{"compound": "Li4O5Te", "space_group": "P-1", "method": "HSE", "theoretical least direct gap [eV]": 5.22, "theoretical band gap with spin-orbit coupling [eV]": 5.07, "density [g/cm³]": 4.28, "energy above competing phases [meV/atom]": -34}
{"compound": "ordered Cs0.5Rb0.5Au", "space_group": "C2/c", "method": "HSE", "theoretical least direct gap [eV]": 1.69}
{"compound": "Lu4MoO14V3", "space_group": "R-3m", "method": "r2SCAN+U", "theoretical least direct gap [eV]": 0.99}
{"compound": "Fe2NaO4", "space_group": "P-1", "method": "r²SCAN", "theoretical least direct gap [eV]": 0.84}
{"compound": "huntite C4CaMg3O12", "method": "GGA-PBE", "theoretical least direct gap [eV]": 4.89}
{"compound": "Na2BaCoV2O8", "space_group": "P-3", "method": "r2SCAN+U", "theoretical least direct gap [eV]": 3.08}
{"compound": "AgF3Hg", "space_group": "R3c", "method": "HSE", "theoretical least direct gap [eV]": 1.65}
{"compound": "CuInSe2", "space_group": "P3m1", "method": "HSE", "theoretical least direct gap [eV]": 0.81, "lab value": "CuInSe2 (I-42d): band gap 1.0 eV"}